Computed values

We ran DFT (PBEsol) on the (0001) face of Mo1 Pd3 Pt3 [P6₃/m, No. 176] (d_slab = 6.7 Å) and found that its density of electronic states g(E) within roughly 0.2 eV on either side of the Fermi level is 0.825 states/eV per atom.
We ran TM on As3 N1 O2 Si4 [P1, No. 1] (remark: doubtful: it includes the strain energy of another functional's geometry) and found that its heat of formation is -0.85 eV atom⁻¹.
We ran PBEsol+SOC on nickel at the zinc position in O1 Zn1 [I4cm, No. 108] (1 in every 16 substituted) and found that its net spin magnetization integrated over the cell is 2.06 μB, its maximum site-projected spin moment is 1.528 μB and its maximum absolute local orbital moment is 0.226 μB.
We ran MACE-MPA-0+D3(BJ) (machine-learned potential) on Y2AlGaO6 [P21/c] and found that its shear sound speed (polycrystalline) is 4.178 km s⁻¹ and its Debye temperature from elastic constants is 628.3 K.
We ran vdW-DF2 on the (101) face of Ga1 Ge1 Nb4 [P4/mcc, No. 124] (d_slab = 10.0 Å) and found that its density of electronic states g(E) within roughly 0.2 eV on either side of the Fermi level is 0.854 states/eV per atom.
When a sheet of ZnBi2F12 [P-1] (2 layers) is calculated with r2SCAN+D3(BJ)+SOC, the cleavage energy is 0.28 J/m2.
We ran hybrid DFT (HSE06) on chlorine at the arsenic position in zinc-blende InAs [F4̄3m, No. 216] (1 in every 16 substituted) (remark: doubtful: it includes the strain energy of another functional's geometry) and found that its ΔE_sub is 1.49 eV.
When a neutral oxygen vacancy defect (2-fold site) in Ba1 Cr2 O8 Tl2 [R3̄m, No. 166] (26-atom cell, μ_i = μ_i(pure element)) is calculated with DFT (PBEsol), the E_f is 4.20 eV.
We ran SCAN on a neutral tin self-interstitial in S3 Sn2 Te1 [P3m1, No. 156] (24-atom simulation cell) and found that its density of electronic states g(E) within roughly 0.4 eV on either side of the Fermi level is 0.305 states/eV per atom.
When the (100) surface of stannite CuZn2InS4 [I-42m] (13.6 Å film) is calculated with r2SCAN+D3(BJ)-ATM+SOC, the ionization potential (IP) is 5.24 eV.
When CaTi2O4 [Cmcm] is calculated with DFT (r2SCAN), the G_H is 100.7 GPa, the VRH-averaged elastic modulus E is 258.1 GPa, the VRH Poisson's ratio is 0.282, the longitudinal sound velocity v_l (polycrystalline) is 8.644 km s⁻¹, the shear sound speed (polycrystalline) is 4.762 km s⁻¹ and the Debye temperature from elastic constants is 717.5 K.
We ran r2SCAN+D3(BJ) on a neutral silicon vacancy defect (next to 1 Mo, 3 Si and 8 Ti) in Mo1 Si3 Ti4 [Cmmm, No. 65] (32-atom simulation cell) and found that its density of electronic states g(E) within roughly 0.4 eV on either side of the Fermi level is 0.724 states/eV per atom.